Computed values

* Ba6Sr2RhAu (Fm-3m): r²SCAN bulk elastic modulus 16 GPa
* BaAgInSn2 (I4mm): r²SCAN bulk elastic modulus 49 GPa
* InSn2Te3 (Immm): r²SCAN+rVV10 bulk elastic modulus 46 GPa
* Zn7(SO4)2(OH)10 (P-1): r²SCAN bulk elastic modulus 66 GPa